| compound | space group | case | functional | remark | result |
|---|---|---|---|---|---|
| Ca₂Pt₄NiGe₃ | P4̄m2, no. 115 | neutral Ca vacancy (VCa), relative to the pure elements, supercell of 30 atoms | DFT (LDA) | doubtful: it includes the strain energy of another functional's geometry | formation enthalpy 4.2 eV |
| NbVRu₂ | P4/mmm, no. 123 | - | hybrid DFT (HSE06) | - | calculated E_gap 0.0 eV |